formula & space group & case & theory & remark & result \\
\hline
hexagonal molybdenum(IV) telluride & - & Y$_{\mathrm{Mo}}$, 1 out of 8 & rev-vdW-DF2 & doubtful & substitution energy -0.36 eV \\
Co7B3 & P63mc & - & r²SCAN & - & unit cell dimension a 6.963 Å; c 4.284 Å \\
cubic MgAgP & F$\bar{4}$3m & - & HSE & - & unit cell dimension a 6.110 Å; theoretical density 4.750 g/cm³; avg. NN distance r$_{NN}$ 2.646 Å; minimum distance between any two atoms 2.646 Å \\
rhombohedral LaScAu$_4$In$_2$ & R$\bar{3}$m & Pd$_{\mathrm{Au}}$ (14-fold site), 1 out of 16 & HISS & - & density of states within about 0.4 eV of the Fermi energy 0.372 states/eV per atom \\